NiCo2HfO6 (nickel cobalt hafnium oxide) [R3] | TASK | theoretical band-gap energy: 0.00 eV